formula & symmetry & case & theory & remark & result \\
\hline
tetragonal MgCu$_{2}$HfTe$_{4}$ & I-42m, No. 121 & - & PBEsol & doubtful & static dielectric constant κ 12.4 \\
rhombohedral ordered Ga$_{0.75}$Al$_{0.25}$P$_{0.75}$Sb$_{0.25}$ & R3m, No. 160 & - & GFN1-xTB (tight binding) & without LO-TO splitting & top zone-centre optical mode 381 cm⁻¹ \\
trigonal KLiPdCl$_{6}$ & P312, No. 149 & - & PET-OMat-S (machine-learned potential) & - & mean atomic volume 27.8 A^3/atom \\
cubic LaScAl$_{2}$ & Fm-3m, No. 225 & - & LDA & - & formation energy per atom -0.36 eV/atom \\
tetragonal Al$_{2}$Pd$_{3}$Zn & P4/mmm, No. 123 & - & r2SCAN & - & lowest zone-center optical phonon frequency (negative if imaginary) 90.63 cm⁻¹ \\
orthorhombic B$_{3}$AlP$_{3}$As & Amm2, No. 38 & - & MS0 & - & theoretical min. direct gap 0.658 eV \\
AgIn2PSe2 & I-4m2 & - & PET-OMat-S (machine-learned potential) & - & bulk modulus 48 GPa \\
HfRu2P2 & I4/mmm & - & PBEsol & - & electronic density of states near the Fermi level (within about 0.2 eV) 0.338 states/eV per atom \\
hexagonal BaCdOSe & P6$_{3}$mc, No. 186 & under biaxial strain of +1.5% in the (0001) plane & r2SCAN & - & mean atomic volume 25.8 A^3/atom \\
monoclinic VMoGe$_{4}$ & C2/m, No. 12 & - & PET-OMAD-S (machine-learned potential) & - & bulk modulus 154 GPa \\
rhombohedral LaNiCuGa & R3m, No. 160 & - & MACE-MPA-0 (machine-learned potential) & - & bulk modulus 73 GPa \\
tetragonal SrRu$_{2}$SiP & I4mm, No. 107 & - & HSE06 & - & electronic density of states near the Fermi level (within about 0.4 eV) 0.335 states/eV per atom \\
monoclinic Cd$_{3}$TeS$_{2}$ & C2, No. 5 & - & PBEsol & doubtful: the cell and its end members may not have kept one structure & mixing enthalpy with respect to P3121 CdTe and P3121 CdS 27.05 meV atom⁻¹ \\
tetragonal germanium disulphide (GeS$_{2}$) & I-42d, No. 122 & under biaxial strain of +1.5% in the (001) plane & LDA & doubtful: it relaxed to a cell whose proportions differ from the given one's by over 8% & strain energy E$_{s}$ 0.448 meV atom⁻¹; direction-averaged in-plane stress σ$_{ip}$ (positive for tension) 0.201 GPa \\
La6Al2O & Fm-3m & -0.75% uniaxial strain along [110] & r2SCAN+SOC & - & mean atomic volume 28.7 A^3/atom \\
orthorhombic K$_{3}$H$_{2}$F & Immm, No. 71 & - & SevenNet-l3i5 (machine-learned potential) & - & G$_{Hill}$ 13.41 GPa; modulus of elasticity (Hill average) 33.32 GPa; ν$_{H}$ 0.242; polycrystalline P-wave velocity 4.727 km s⁻¹; transverse elastic wave velocity in the polycrystal 2.757 km s⁻¹; Debye temperature from elastic constants 326.5 K \\
KGaO2 & P-3m1 & - & PET-MAD-S 1.6 (machine-learned potential) & - & C$_{44}$ 40.49 GPa; ν$_{H}$ 0.286; polycrystalline P-wave velocity 6.436 km s⁻¹; transverse elastic wave velocity in the polycrystal 3.521 km s⁻¹; Debye temperature from elastic constants 508.2 K \\
monoclinic NbGa & P2$_{1}$/m, No. 11 & - & AM05 & - & electronic density of states near the Fermi level (within about 0.4 eV) 0.316 states/eV per atom \\
TaRhNi & P63/mmc & - & LAK & - & mean atomic volume 14.4 A^3/atom \\
rocksalt stannous selenide & Fm-3m, No. 225 & -4.5% uniaxial deformation along [111], cell otherwise fixed & LDA & without LO-TO splitting & top zone-centre optical mode 83 cm⁻¹ \\
monoclinic AsPTe$_{3}$ & Cm, No. 8 & - & r2SCAN+D3(BJ) & - & theoretical energy gap 0.28 eV \\
orthorhombic ordered Hg$_{0.75}$Cd$_{0.25}$Se$_{0.25}$Te$_{0.75}$ & Pmm2, No. 25 & - & SOGGA & - & G$_{Hill}$ 13.70 GPa; modulus of elasticity (Hill average) 37.32 GPa; ν$_{H}$ 0.362; polycrystalline P-wave velocity 2.912 km s⁻¹; transverse elastic wave velocity in the polycrystal 1.353 km s⁻¹; Debye temperature from elastic constants 142.0 K \\
trigonal Ga$_{2}$AlP$_{2}$As & P-3m1, No. 164 & - & HSE06 & - & C$_{33}$ 163.3 GPa; C$_{44}$ 49.18 GPa; ν$_{H}$ 0.293; polycrystalline P-wave velocity 5.743 km s⁻¹; transverse elastic wave velocity in the polycrystal 3.108 km s⁻¹; Debye temperature from elastic constants 400.0 K \\
MnRh2Ga & Fm-3m & +0.75% uniaxial strain along [001] & r2SCAN & without LO-TO splitting & top zone-centre optical mode 244 cm⁻¹ \\